First-principles data

PBEsol on r²SCAN+rVV10 geometries run on unsupported (001) nanosheet comprising 4 cationic layers of t-HfO2 (P42/nmc), (a, b, c) = (3.6, 3.6, 5.2) Å for indexing, 2:1 F-for-O exchange on both faces, 2 O replaced per face per 25 Å² cell (remark: not checked against measurements; the film left that phase as it relaxed, and what it became depends on the search) finished: excess energy per surface area (mean of both faces, relative to the crystal and free HF and H2O at 0 K) = -1.339 J/m², energy relative to the bulk monoclinic (P21/c) phase and free HF and H2O at 0 K = -396.4 meV per cation